DFT results

Q: What does r²SCAN give for tetragonal Pt4PdSr2As3 (space group P-4m2)?
A: The states at the Fermi level per eV per atom of its element (Sr 4d) is 0.25, the states at the Fermi level per eV per atom of its element (Pd 4d) is 0.57, the states at the Fermi level per eV per atom of its element (Pt 5d) is 0.42, the states at the Fermi level per eV per atom of its element (As 4s) is 0.044 and the states at the Fermi level per eV per atom of its element (As 4p) is 0.41.

Task: estimate the r²SCAN result for Rb2BaZn2O4 (space group C2/m).
Answer: electrons per atom (filled shells, Rb 4p) 6.0, band centre from the valence band top (filled shells, Rb 4p) -10.42 eV, electrons per atom (filled shells, Ba 5p) 5.9, band centre from the valence band top (filled shells, Ba 5p) -10.72 eV, electrons per atom (filled shells, Zn 3d) 9.9 and band centre from the valence band top (filled shells, Zn 3d) -5.05 eV

Q: What does r2SCAN+rVV10 give for orthorhombic PtNbTe5 (space group Cmcm)?
A: The nearest neighbours (Pt–Te) is 2.67 Å and the nearest neighbours (Nb–Te) is 2.84 Å.

Task: estimate the r²SCAN result for tetragonal AlGa2Zr5 (space group I4/mcm).
Answer: formation energy -0.49 eV per atom

Task: estimate the r2SCAN+rVV10 result for orthorhombic KCsAs2P (space group Fmmm).
Answer: volume 33.7 Å³ per atom

Q: What does r2SCAN+rVV10 give for Cs6OS2 (space group P21/c)?
A: The quadrupole coupling size (S) is 2.09 MHz and the highest NQR line (S) is 1.11 MHz.

Task: estimate the r²SCAN result for rhombohedral OsCd3Na3O8 (space group R-3m).
Answer: states at Fermi level with spin-orbit coupling 0.35 per eV per atom

Task: estimate the r²SCAN result for Y2ScZrN4 (space group P2/m).
Answer: elastic constant (C46) 1.8 GPa

Q: What does r²SCAN give for tetragonal NbTa2 (space group I4/mmm)?
A: The reflectance (450 nm) is 46 %, the reflectance (550 nm) is 41 %, the reflectance (633 nm) is 50 % and the reflectance (650 nm) is 55 %.

Q: What does r²SCAN give for cubic BiFe4Sb12 (space group Im-3)?
A: The states at the Fermi level is 0.29 per eV per atom.

Task: estimate the r²SCAN result for hexagonal CoScP (space group P-62m).
Answer: formation energy -1.14 eV per atom

Q: What does r²SCAN give for monoclinic Zn2Au6Pd (space group C2/m)?
A: The elastic constant (C44) is 28.8 GPa, the elastic constant (C55) is 28.2 GPa, the elastic constant (C66) is 51.7 GPa, the elastic constant (C15) is -11.6 GPa, the elastic constant (C25) is 3.5 GPa and the elastic constant (C35) is -7.1 GPa.

Q: What does r2SCAN shifted to the HSE06 gap give for orthorhombic SrSbO2I (space group Cmcm)?
A: The onset of direct absorption at 1 per μm is 4.27 eV, the calculated onset above band gap is 0.68 eV, the onset of direct absorption at 10 per μm is 4.82 eV, the direct absorption at 589 nm is 0.00 per μm and the efficiency of an ideal solar cell 0.5 μm thick by direct absorption is 0.0 %.

Q: What does r²SCAN give for monoclinic Cs3Se2O8 (space group C2)?
A: The hole mass (at 4° from [10−1]) is 10 m_e and the hole mass (at 15° from [101]) is 22 m_e.

Task: estimate the r²SCAN result for LaMg2GaN (space group Cmcm).
Answer: nearest neighbours (Mg–N) 2.06 Å, nearest neighbours (Mg–Ga) 2.69 Å and nearest neighbours (La–N) 2.73 Å

Q: What does r2SCAN+rVV10 give for tetragonal Bi2AuPu (space group P4/nmm)?
A: The mean Bader charge (Pu) is 1.33 e, the mean Bader charge (Au) is -0.71 e and the mean Bader charge (Bi) is -0.31 e.

Q: What does HSE06 give for monoclinic NpSrNa2O4 (space group P2/m)?
A: The calculated band gap is 3.02 eV.

Task: estimate the r²SCAN result for InZr4S8 (space group F-43m).
Answer: quadrupole coupling size (Zr) 4.84 MHz and highest NQR line (Zr) 1.45 MHz

Task: estimate the r²SCAN result for tetragonal Pd3Sr2Ge4Si (space group P-4m2).
Answer: resistivity times mean free path along worst axis 54.8 ×10⁻¹⁶ Ω m²

Task: estimate the r²SCAN result for tetragonal ZnRhHf2 (space group P4/mmm).
Answer: plasma frequency 4.32 eV, rms Fermi velocity 4.44 ×10⁵ m/s, resistivity times mean free path 12.6 ×10⁻¹⁶ Ω m², lowest plasma frequency 3.96 eV, highest plasma frequency 4.97 eV and resistivity times mean free path along best axis 9.71 ×10⁻¹⁶ Ω m²

Task: estimate the r2SCAN+U shifted to the HSE06 gap result for rhombohedral FeSb3P6O24 (space group R3).
Answer: refractive index at 589 nm (across c) 1.68 and refractive index at 589 nm (along c) 1.67

Task: estimate the r2SCAN+U result for MgFeGeO4 (space group Imma).
Answer: electron density of states mass 0.40 m_e, effective density of conduction states at 300 K 6.3e+18 per cm³, distance to the next conduction band of its spin 1.17 eV, hole mass 9.3 m_e, hole density of states mass 10 m_e and effective density of valence states at 300 K 8e+20 per cm³

Q: What does r2SCAN+rVV10 give for monoclinic C16H18N2S2 (space group P21/c)?
A: The formation energy is -0.01 eV per atom.

Task: estimate the r²SCAN result for orthorhombic Al14GaSi (space group Amm2).
Answer: reflectance (450 nm) 92 %, reflectance (550 nm) 92 %, reflectance (633 nm) 92 % and reflectance (650 nm) 92 %

Task: estimate the r²SCAN result for L12 Pd3V.
Answer: unscreened plasma energy of free electrons 3.74 eV, lowest plasmon 8.59 eV, plasmonic quality −ε1/ε2 at 633 nm 0.11, sunlight absorbed by an opaque piece 36 %, daylight through a 10 nm film 16 % and mean interband ε2 from 800 to 2500 nm 50

Q: What does r²SCAN give for recoil-free γ-ray resonance absorption by antimony-121 in tetragonal PdIr3La2Sb4 (space group P-4m2)?
A: The mean isomer shift against InSb is 2.17 mm/s.

Task: estimate the r²SCAN result for orthorhombic GaIn2Mg4 (space group Cmcm).
Answer: reflectance (450 nm) 80 %, reflectance (550 nm) 77 %, reflectance (633 nm) 77 % and reflectance (650 nm) 77 %

Task: estimate the r²SCAN result for monoclinic SnGaSr2 (space group P21/m).
Answer: mean interband ε2 from 800 to 2500 nm 9.0

Task: estimate the r²SCAN result for BaCu(SeO3)2 (space group P21/c).
Answer: hole mass (along b) 5.2 m_e, hole mass (at 14° from the normal to the ab plane) 8.3 m_e and hole mass (at 14° from a) 21 m_e

Task: estimate the r²SCAN result for rhombohedral PtFe8Ta3 (space group R3m).
Answer: volume 13.2 Å³ per atom

Task: estimate the r2SCAN+rVV10 result for orthorhombic TaBa2As3 (space group Cmce).
Answer: electron density of states mass 0.57 m_e, effective density of conduction states at 300 K 1.1e+19 per cm³, distance to the next conduction band 0.14 eV, hole mass 0.30 m_e, hole density of states mass 0.81 m_e and effective density of valence states at 300 K 1.8e+19 per cm³

Q: What does r²SCAN give for tetragonal Ga2RuNi9 (space group P4/mmm)?
A: The bulk modulus is 205 GPa.